Calculated properties

DFT-PBEsol run on Y2Ge2O7 (space group C2/m), (001)-plane biaxial strain: +1% finished: strain energy per atom = 1.359 meV/atom, average in-plane stress (tensile positive) = 1.705 GPa
MACE-MPA-0 (machine-learned potential) run on Hf4SnPN2 (space group P-6m2) finished: lowest ω_opt(Γ) (< 0 if imaginary) = 53.76 cm⁻¹
DFT-PBEsol run on Rb2Au2HfS4 (space group C222) (remark: doubtful) finished: orientationally averaged electronic relative permittivity εr,∞ = 5.846, long-wavelength index of refraction (isotropic average) = 2.418
LC-ωPBE run on Mo2SSe2Te (space group R3m) finished: calculated VBM–CBM gap = 4.21 eV
DFT (r2SCAN) run on Al4BAs3Sb2 (space group R3m) finished: heat of formation = -0.16 eV per atom
DFT (r2SCAN) run on Zr2ReRh (space group P4/mmm) finished: lowest ω_opt(Γ) (< 0 if imaginary) = 119.5 cm⁻¹
DFT-PBEsol run on LaTiGaGe2 (space group I-4m2) (remark: doubtful: the average over energy may be far from the value at the Fermi level itself, and can even change the other way) finished: DOS within ~0.2 eV of EF = 0.718 states/eV per atom
MACE-MPA-0 (machine-learned potential) run on Zn6HgSe3Te4 (space group R3m) finished: c44 = 16.65 GPa, Poisson's ratio (Voigt–Reuss–Hill average) = 0.317, longitudinal sound velocity vl (polycrystalline) = 3.563 km s⁻¹, transverse elastic wave velocity in the polycrystal = 1.843 km s⁻¹, Debye temperature derived from elastic moduli = 201.9 K